First-principles data

formula, space group, system, functional, remark, result
(0001) plane of low quartz (α-SiO2) with a silanol number of 9.7 OH/nm² (all geminal), -, "ordered monolayer of the silanetriol C11H24O3Si (O-H* + R-Si(OH)3 → O-Si(OH)2R* + H2O, R = undec-10-enyl)", rev-vdW-DF2, "not checked against measurements; the silanes aren't cross-linked; a small difference, which magnifies errors; at one density or more, includes a rearrangement of the surface", "reaction energy ΔEr per molecule inserted into the monolayer (from 3.25 to 4.87 molecules/nm², negative if downhill) -1.4 eV"
zinc blende SiGe, "F-43m, no. 216", "point defect C_i, alloy with ordered site occupancy, spin-only moment 1 μ_B at charge state +1, 0 μ_B at charge state 0", DFT-r2SCAN, -, configuration-coordinate difference ΔQ between the q = +1 and q = 0 equilibrium geometries 1.07 amu^½ Å; maximum atomic displacement between charge states +1 and 0 0.04 Å